DFT results

rhombohedral Cs₇TlNi₈Cr₁₂O₄₈ (R3) by r2SCAN+U => crystallographic density Dx 4.43 g/cm3, E_hull (compound itself excluded from the hull) -10 meV per atom
chalcopyrite ZnSiP2 (I-42d) by r²SCAN => crystallographic density Dx 3.41 g/cm3, E_hull (compound itself excluded from the hull) -156 meV per atom, cohesive energy Ec 3.63 eV per atom; vs experimental value: density = 3.39 g/cm³ (X-ray)
Sc2MgTiB4N2 (R3m) by r²SCAN => crystallographic density Dx 3.87 g/cm3, E_hull (compound itself excluded from the hull) 81 meV per atom, cohesive energy Ec 6.08 eV per atom, N(EF) 0.16 per eV per atom
V2W2O11 (R-3m) by r2SCAN+U => crystallographic density Dx 5.02 g/cm3, E_hull (compound itself excluded from the hull) 50 meV per atom
trigonal PbGe₂O₆ (P-31m) by r2SCAN+rVV10 => crystallographic density Dx 7.73 g/cm3, E_hull (compound itself excluded from the hull) 5 meV per atom, cohesive energy Ec 4.76 eV per atom
monoclinic Dy₆UO₁₂ (P2₁/c) by r²SCAN => crystallographic density Dx 8.75 g/cm3, E_hull (compound itself excluded from the hull) 47 meV per atom
Pb4MgSe5 (I4/m) by r2SCAN+rVV10 => crystallographic density Dx 7.56 g/cm3, E_hull (compound itself excluded from the hull) 33 meV per atom, cohesive energy Ec 3.57 eV per atom
α-LiAlO₂ by r²SCAN => crystallographic density Dx 3.42 g/cm3, E_hull (compound itself excluded from the hull) -83 meV per atom, cohesive energy Ec 5.68 eV per atom; vs experimental value: density = 3.401 g/cm³ (α)
Ba2AuP (Cmcm) by r2SCAN+rVV10 => crystallographic density Dx 5.95 g/cm3, E_hull (compound itself excluded from the hull) 132 meV per atom, cohesive energy Ec 3.92 eV per atom, N(EF) 0.43 per eV per atom
BaCeAs2 (R-3m) by r2SCAN+rVV10 => crystallographic density Dx 5.78 g/cm3, E_hull (compound itself excluded from the hull) 26 meV per atom, cohesive energy Ec 4.66 eV per atom
cubic MnCuSb (F-43m) by r²SCAN => crystallographic density Dx 7.08 g/cm3, E_hull (compound itself excluded from the hull) 28 meV per atom, cohesive energy Ec 3.35 eV per atom, N(EF) 0.09 per eV per atom
rhombohedral KBa₃Ce₃PaAs₈ (R-3m) by r²SCAN => crystallographic density Dx 5.74 g/cm3, E_hull (compound itself excluded from the hull) 43 meV per atom, cohesive energy Ec 4.38 eV per atom
orthorhombic CdAs (Pbca) by r2SCAN+rVV10 => crystallographic density Dx 6.61 g/cm3, E_hull (compound itself excluded from the hull) -1 meV per atom, cohesive energy Ec 2.34 eV per atom; vs experimental value: density = 6.63 g/cm³ (orthorhombic)
tetragonal Zn₃BeSe₄ (I-42m) by r²SCAN => crystallographic density Dx 5.10 g/cm3, E_hull (compound itself excluded from the hull) 10 meV per atom, cohesive energy Ec 3.15 eV per atom
monoclinic SrMgZn₂O₄ (Cm) by r²SCAN => crystallographic density Dx 4.66 g/cm3, cohesive energy Ec 4.42 eV per atom
tetragonal La₃Y₅Pd₄ (P4/mmm) by r²SCAN => crystallographic density Dx 6.83 g/cm3, E_hull (compound itself excluded from the hull) 41 meV per atom, cohesive energy Ec 4.64 eV per atom, N(EF) 0.71 per eV per atom
LiAu2Ge (Fm-3m) by r²SCAN => crystallographic density Dx 12.02 g/cm3, E_hull (compound itself excluded from the hull) 68 meV per atom, cohesive energy Ec 3.33 eV per atom, N(EF) 0.21 per eV per atom
cubic ZrOsSb (F-43m) by r²SCAN => crystallographic density Dx 10.48 g/cm3, E_hull (compound itself excluded from the hull) 72 meV per atom, cohesive energy Ec 5.92 eV per atom, N(EF) 1.28 per eV per atom
monoclinic NaAgCu₂O₄ (P2/m) by r2SCAN+U => crystallographic density Dx 5.92 g/cm3, E_hull (compound itself excluded from the hull) 51 meV per atom, N(EF) 0.26 per eV per atom
tetragonal Ba₁₀ThTe₂₄ (P422) by r2SCAN+rVV10 => crystallographic density Dx 5.76 g/cm3, E_hull (compound itself excluded from the hull) 20 meV per atom, cohesive energy Ec 3.88 eV per atom
hexagonal AlTi₆N₄ (P6₃/mmc) by r²SCAN => crystallographic density Dx 4.85 g/cm3, cohesive energy Ec 6.21 eV per atom, N(EF) 0.378 per eV per atom
ZnMoF5 (C2/c) by r2SCAN+U => crystallographic density Dx 4.44 g/cm3, E_hull (compound itself excluded from the hull) 64 meV per atom
HgZn3S4 (P-43m) by r2SCAN+rVV10 => crystallographic density Dx 5.24 g/cm3, E_hull (compound itself excluded from the hull) 27 meV per atom, cohesive energy Ec 3.01 eV per atom
tetragonal BaIr₂Be₂ (I4/mmm) by GGA-PBEsol => crystallographic density Dx 9.71 g/cm3, E_hull (compound itself excluded from the hull) 159 meV per atom, N(EF) 0.31 per eV per atom